With PBEsol, we obtain for LaPd2Ge2 (#139) a resistivity times mean free path, ρλ (along c) of 8.727 10⁻¹⁶ Ω m².

With PBEsol, we obtain for BaCaHf2O6 (Amm2) (remark: doubtful: two programs disagree under PBEsol) an energy of formation of -3.36 eV per atom.